First-principles data

[SCAN+rVV10] Ca2PtO4 [No. 55] (remark: doubtful: it includes the strain energy of another functional's geometry): formation energy = -2.34 eV per atom